Simulation summary

formula	case	functional	remark	initial-state Y 3d binding-energy shift from the perfect crystal (mean over 6 atoms 3.5 Å from the defect's centre) [eV]	initial-state Y 3d binding-energy shift from the perfect crystal (mean over 4 atoms 4.0 Å from the defect's centre) [eV]
cubic yttrium oxide	Y vacancy defect, -3 charge state, on the 6-fold coordinated Y site (Y–O = 2.28 Å)	r2SCAN meta-GGA	such values missed their lab check, which had only other elements	-1.02	-0.86